Calculated properties

formula, symmetry, case, functional, strain energy per atom [meV/atom], mean in-plane stress (negative in compression) [GPa]
AgInBr2, P-3m1, +1.5% biaxial strain in the (0001) plane, MACE-MPA-0 (machine-learned potential), 1.057, 0.357